Ir6RhSc [Fm-3m, no. 225] by r²SCAN → unscreened Drude plasma energy 7.02 eV, plasmonic quality factor −ε_1/ε_2 at 633 nm 0.66, solar absorptance of an opaque sample 23 %, visible light transmittance of a 10 nm film 13 %, average interband ε₂ between 800 and 2500 nm 81
TiHf2C2 [C2/m, no. 12] by r²SCAN → N(E_F) including spin-orbit coupling 0.34 per eV per atom, atomisation energy per atom including spin-orbit effects 7.25 eV atom⁻¹
TaSn2Tl3S6 [C2/m, no. 12] by r²SCAN+rVV10 shifted to the HSE06 gap → long-wavelength refractive index 3.84, optical permittivity ε_opt 14.8, n(589 nm) 3.01, static electronic birefringence 0.751, birefringence at 589 nm 1.540, E_onset (direct absorption, α = 1/μm) 1.05 eV
PrLaCs2Se4 [P2/m, no. 10] by r²SCAN+rVV10 → Se 4p electron count per atom (filled states) 4.9, mean energy of the filled selenium 4p states measured from the valence band edge -1.11 eV
TiY2Te4 [C2/m, no. 12] by r²SCAN+rVV10 shifted to the HSE06 gap → calculated absorption onset relative to the band gap 0.38 eV, E_onset (direct absorption, α = 10/μm) 1.73 eV, direct absorption coefficient at 589 nm 24 per μm, limiting efficiency of a 0.5-micrometre-thick solar cell based on the direct absorption spectrum 21.6 %
Ni2ZnF6 [P42/mnm, no. 136] by r²SCAN+U → single-crystal elastic constant C11 141 GPa, single-crystal elastic constant C12 113 GPa, single-crystal elastic constant C13 96.3 GPa, single-crystal elastic constant C33 217 GPa, single-crystal elastic constant C44 43.0 GPa, single-crystal elastic constant C66 95.8 GPa
ordered Sr0.625Ca0.375 [Cmmm, no. 65] by r²SCAN → volume 51 Å³/atom
MgPdIr2O6 [Cmmm] by HSE06 → highest Ir on-site moment magnitude within atom-centered spheres 0.49 Bohr magnetons
C10H9NO3S [P-1, no. 2] by r²SCAN+rVV10 → mean Bader atomic volume of carbon 10.2 Å³, mean Bader atomic volume of hydrogen 6.4 Å³, mean Bader atomic volume of oxygen 19.1 Å³, mean Bader atomic volume of nitrogen 11.3 Å³, mean Bader atomic volume of sulfur 5.9 Å³
Ba6P2NBr3 [C2/m, no. 12] by r²SCAN+rVV10 shifted to the HSE06 gap → index of refraction at 589 nm for light polarized perpendicular to the ab-plane 2.53, refractive index along the b axis at 589 nm 2.70, index of refraction along a at a wavelength of 589 nm 2.71
TiMn3O8 [P63mc, no. 186] by HSE06 → calculated minimum direct band gap 3.43 eV
LiC6 [P6/mmm, no. 191] by r²SCAN → wavelength at the reflectance minimum 420 nm, reflectivity at the dip wavelength 6 %